| Crystal | Space group | System | Theory | Remark | Result |
|---|---|---|---|---|---|
| gallium nitride | P6<sub>3</sub>mc | Fe_Ga at the PSF on the (11-20) plane, R = 1/2[1-101], q = 0 | r²SCAN | - | magnetic moment of the iron atom on the lattice site closest to the fault 3.89 μ_B; magnetic moment of Fe far from the fault 3.91 μ_B |
| ferroelectric LiTaO3 | R3c | C on Ta's site | HSE | not checked against measurements | most positive thermodynamically stable charge state 3 e; lowest stable net charge -1 e |
| amorphous SiO<sub>2</sub> with 4.1×10¹⁴ OH/cm² | - | reaction O-H* + MoO2Cl2 → O-MoO2Cl* + HCl at a full inhibitor layer of ethanol (bound by EtOH + OH* → C2H5O* + H2O; 3.4 per nm²), less one molecule per cell,, in-plane cell area 1.45 nm² | optB88-vdW//r2SCAN+rVV10 | not checked against measurements; one patch of a glass that a learned potential made; the slab has a lower form | transition-state energy relative to the separated reactants -0.04 eV; E<sub>a</sub> from the adsorbed state 0.69 eV; ΔE<sub>rxn</sub> (separated reactants → adsorbed products) -0.59 eV; overall energy change of reaction from isolated reactants to isolated products -0.11 eV |
| W substituting for one Si atom in the top layer of the Ni/Si-terminated NiSi(111) surface | - | unit cell with b < a < c | BEEF-vdW on rescaled rev-vdW-DF2 geometries | the same calculation in rev-vdW-DF2 missed its lab check on pure metals; a whole plane shifted sideways, so it may depend on the slab's size | substitutional energy of W at the Si site (μ_W and μ_Si from the pure solids) 2.67 eV; segregation energy relative to the equivalent site 4.9 Å below the surface (negative if this site is favored) -0.17 eV |
| single Sn atom adsorbed on graphene | - | no chemical reaction with the support | r2SCAN+rVV10 | this method missed its lab check | adatom adsorption energy vs. free atom, sign chosen so that positive means bound 0.46 eV |
| H interstitial in amorphous In-Ga-O (In:Ga = 2:1) | - | mean across samples | r²SCAN | a learned potential made the glass; not checked against measurements; the RPA puts such levels lower in energy | thermodynamic transition level (+1/-1) below E<sub>C</sub> (most favorable site per charge state, only hydride configurations at q = -1) -1.28 eV |
| gas-phase reaction ZnEt2(PMe3) → ZnEt2 + PMe3 | - | - | CCSD(T)//PBE0-D3(BJ) | not checked against measurements | bond dissociation energy at 298 K (as an enthalpy) 34.0 kJ/mol |
| the third transition state in the aqueous cleavage of the Ge-O bond of Ge(OH)3-OSiH3 (a cluster model of SiGe's oxide) by H2SO4 | - | 3 further explicit waters, etchant at 1 mol/L, its parts already together, associative path; at this point: H transfer | B3LYP-D4/C-PCM | - | germanium–oxygen separation along the bond to the leaving group 1.995 Å; magnitude of the imaginary frequency ν‡ 469 cm⁻¹ |
| 4H-silicon carbide | P6<sub>3</sub>mc | carbon divacancy (VC–VC), 4H polytype, charge 0, on the C site with 4 Si at 1.89 Å, atom: Si with 2 C at 2.14 to 2.18 Å and 3 Si at 2.32 to 2.43 Å, 1.1 Å from the defect | HSE06 ΔSCF on r2SCAN geometries | such values missed their lab check; the frozen core may make Si's shifts 10 to 20% too large | Si 2p core-level shift relative to the same site in the perfect crystal -1.05 eV; Si 2p core-level shift with respect to the site-averaged pristine bulk value -1.03 eV |
| TiI4 on clean Co(0001) | - | molecular adsorption, coverage 1.19 nm⁻² | rev-vdW-DF2 | partly dissociated, with a bond stretched by over 18% | shortest Ti_ads–Co_surf bond distance 2.07 Å |
| the reaction 27/2 Mo3Si(s) + Mo((CH3)3CN)2(N(CH3)2)2(g) → 7/2 Mo5Si3(s) + Si3N4(s) + 12 Mo2C(s) + 15 H2(g) | - | - | RPBE//rev-vdW-DF2 | this method missed its lab check, putting depositions too far uphill | electronic energy of reaction 0.75 eV; Gibbs reaction energy at 200 °C, all gases at 1 bar each -10.21 eV; Gibbs reaction energy at 300 °C, all gases at 1 bar each -11.78 eV; Gibbs reaction energy at 400 °C, all gases at 1 bar each -13.39 eV |
| clean Mo(110) | - | trimethylindium adsorbed on a full inhibitor layer of butanethiol (bound by BuSH → C4H9S* + ½ H2; 5.9 per nm²), in-plane cell area 1.54 nm² | transition-state theory on optB88-vdW//r2SCAN+rVV10 | not checked against measurements; with estimated vibrations | k<sub>B</sub> T² d ln k<sub>des</sub>/dT for molecular desorption at 250 °C 0.43 eV; log10 k<sub>des</sub> (k<sub>des</sub> in s⁻¹) for desorption of the intact molecule at 150 °C 11.2; log10 k<sub>des</sub> (k<sub>des</sub> in s⁻¹) for desorption of the intact molecule at 250 °C 12.2; log10 k<sub>des</sub> (k<sub>des</sub> in s⁻¹) for desorption of the intact molecule at 350 °C 12.8 |